Calculated properties

Formula; Symmetry; Functional; Result
V3Mn4Fe; P4/mmm; r²SCAN; net spin moment 0.9 μB/atom
WNi4Ru; Cmmm; r²SCAN; "reflectance at a wavelength of 450 nm 65 %; reflectance at a wavelength of 550 nm 64 %; reflectance at a wavelength of 633 nm 67 %; reflectance at a wavelength of 650 nm 68 %"
V3OF11; P21; HSE06; highest V on-site moment magnitude within atom-centered spheres 0.75 μB
monoclinic NiZr2Se4; Cm; r²SCAN; "nickel 3d occupation number per atom 8.9; band center ε_3d − E_F of occupied Ni states -1.87 eV; zirconium 4d occupation number per atom 2.8; selenium 4p occupation number per atom 4.5; band center ε_4p − E_F of occupied Se states -3.92 eV"